First-principles data

At the MACE-MPA-0 (machine-learned potential) level, Mn3CoSe4 [P-43m] (remark: not the ground state) shows a bulk modulus B0 of 13 GPa.

At the DFT-PBEsol level, the (001) surface of WGe2 [Pnma] (12.8 Å film) shows a surface energy of 2.63 J/m^2.

At the HSE12s level, the (001) surface of Au5Zn2Al2 [C2/m] (15.5 Å film) shows a mean density of states in a window of roughly ±0.2 eV centred on EF of 0.218 states/eV per atom.

According to r2SCAN+rVV10, the (110) surface of ZrNiCuAl [F-43m] (4.3 Å film) has an electron affinity (EA) of 3.90 eV.